First-principles data

Within HSE06, the (101) surface of stannite CuZn2GaS4 (top layer a half layer of Cu, then S, from the bulk band edges) is found to have an electron affinity of 3.5 eV.
Within HSE06, the (100) surface of Na5CoO2S in P4/mmm (top layer Na2S, then Na3CoO2, from the bulk band edges) is found to have an electron affinity of 1.1 eV.